* WC-type HfN: r2SCAN electronic density of states near the Fermi level (within about 0.2 eV) 0.778 states/eV per atom, mean magnitude of the group velocity on the Fermi surface 3.363 10⁵ m/s
* Hf2NbO6 (P-3m1): LDA electronic density of states near the Fermi level (within about 0.2 eV) 0.684 states/eV per atom
* ruthenium palladium nickel silicide RuPd2NiSi4 (Pm, no. 6), -2.4% uniaxial strain along [100]: PBEsol electronic density of states near the Fermi level (within about 0.2 eV) 0.311 states/eV per atom, E_strain 4.271 meV/atom, σ_uniaxial (tensile > 0) -4.471 GPa
* Ni3In2S2 (R-3m): PBEsol electronic density of states near the Fermi level (within about 0.2 eV) 0.504 states/eV per atom
* Zr2TaNbN4 (P-6m2), +0.75% biaxial strain in the (11-20) plane: PBE electronic density of states near the Fermi level (within about 0.2 eV) 0.389 states/eV per atom, E_strain 2.147 meV/atom, mean in-plane stress (negative in compression) 4.262 GPa
* Zn3SiTe (Pmmm): revTPSS electronic density of states near the Fermi level (within about 0.2 eV) 0.268 states/eV per atom
* Pb4GeSn3 (P2, no. 3), +1% uniaxial strain along [001]: PBEsol+SOC electronic density of states near the Fermi level (within about 0.2 eV) 0.145 states/eV per atom
* GeSiCSn (P-4m2, no. 115): PBEsol electronic density of states near the Fermi level (within about 0.2 eV) 0.218 states/eV per atom
* bcc Ca: PBE+D3 electronic density of states near the Fermi level (within about 0.2 eV) 1.540 states/eV per atom, mean magnitude of the group velocity on the Fermi surface 3.698 10⁵ m/s, elastic stiffness constant C11 16.80 GPa, elastic stiffness constant C12 17.14 GPa, elastic stiffness constant C44 10.78 GPa
* CdHgTe2 (P-6m2): RPBE (remark: doubtful) electronic density of states near the Fermi level (within about 0.2 eV) 0.188 states/eV per atom
* TmYAg2 (Fm-3m), +1.5% biaxial strain in the (111) plane, other dimensions held: PW91 electronic density of states near the Fermi level (within about 0.2 eV) 3.550 states/eV per atom, mean magnitude of the group velocity on the Fermi surface 1.065 10⁵ m/s, spin polarization near the Fermi level -81.15 %, maximum local spin moment 1.275 μ_B
* TaTi3Si4 (Pmmm), at 1.5 GPa: LAK electronic density of states near the Fermi level (within about 0.2 eV) 0.521 states/eV per atom
* intermetallic PdNiSn2 (Pmc2_1, no. 26), +3% uniaxial strain along [010], other dimensions held: PBE electronic density of states near the Fermi level (within about 0.2 eV) 0.298 states/eV per atom
* chromium manganese selenide CrMnSe2 (P-3m1, no. 164), at 10 GPa: r2SCAN (remark: not the ground state) electronic density of states near the Fermi level (within about 0.2 eV) 0.441 states/eV per atom, spin polarization near the Fermi level 18.47 %, maximum local spin moment 3.873 μ_B
* titanium nitride TiN, -1.5% biaxial strain in the (110) plane: r2SCAN electronic density of states near the Fermi level (within about 0.2 eV) 0.393 states/eV per atom, mean magnitude of the group velocity on the Fermi surface 7.531 10⁵ m/s
* intermetallic WMo7 (P2/m, no. 10): revPBE electronic density of states near the Fermi level (within about 0.2 eV) 0.632 states/eV per atom